First-principles data

formula	space group	system	functional	lattice constant a [Å]	lattice constant c [Å]	density [g/cm³]	mean distance to the nearest neighbour [Å]	shortest distance from Ga to its first shell of neighbours [Å]	longest distance from Ga to its first shell of neighbours [Å]
AlGaN2	P3m1	-2.4% uniaxial strain along [11-20]	DFT-HSE06	3.133	15.39	4.826	1.899	1.915	1.954